Simulation summary

PBEsol ΔSCF on r²SCAN+rVV10 geometries run on bare InP(110), surface P atom (bonded to H and 3 In; 0.4 Å below the adsorbate-free surface's top heavy atom) beside reacted HBr (split into Br (on In) and H (on P)), coverage 0.68 per nm² (remark: its lab check passed, but had no case like this; other products may be lower) finished: core-level P 2p3/2 binding energy (from the vacuum level of the adsorbate-free surface, calibrated to one measured line) = 134.26 eV, core-level P 2p3/2 binding-energy shift (relative to the substrate's own line) = 0.75 eV